Simulation summary

TiPt2Al (P4/mmm, No. 123), -3% (001) biaxial strain by r2SCAN meta-GGA -> lattice constant a 2.766 Å, lattice constant c 7.529 Å, density 13.41 g/cm³, mean distance to the nearest neighbour 2.663 Å, shortest distance from Al to its first shell of neighbours 2.629 Å, longest distance from Al to its first shell of neighbours 2.766 Å
MgZrPt4Ga2 (Amm2, No. 38) by r2SCAN meta-GGA -> lattice constant a 7.187 Å, lattice constant b 3.412 Å, lattice constant c 10.75 Å, density 13.04 g/cm³, mean distance to the nearest neighbour 2.612 Å, shortest distance from Zr to its first shell of neighbours 2.857 Å